DFT results

chalcopyrite AlAgTe2; r2SCAN+rVV10; mass density 5.35 g/cm3; energy above the convex hull of competing phases -32 meV atom⁻¹; cohesive energy 3.38 eV/atom
Mo2Ta5Pd2N6 (R3m, rhombohedral); r2SCAN+rVV10; mass density 13.33 g/cm3; energy above the convex hull of competing phases 212 meV atom⁻¹; cohesive energy 6.94 eV/atom; D(EF) 0.51 per eV per atom
Bi16Y16H (P-4m2, tetragonal), non-spin-polarized; r²SCAN; mass density 7.83 g/cm3; cohesive energy 4.24 eV/atom; D(EF) 0.18 per eV per atom
SrCs2Br4 (Cmce, orthorhombic); r²SCAN; mass density 3.51 g/cm3; energy above the convex hull of competing phases 16 meV atom⁻¹; cohesive energy 3.42 eV/atom